First-principles data

According to r2SCAN on HSE06 geometries, interstitial Mo in wurtzite GaN (space group P63mc) (charge +2, spin 1, about Cs symmetry, nucleus: Ga with 4 N at 1.94 to 1.96 Å, 3.68 Å from the atom with the most spin, mean of 2 alike) (remark: the isotropic part lacks core polarization; in a test radical the isotropic part was over 25% off the all-electron value) has a gallium-69 contact hyperfine constant of 33.7 MHz and a ⁶⁹Ga anisotropic hyperfine parameter b (A∥ = a + 2b) of 1.85 MHz.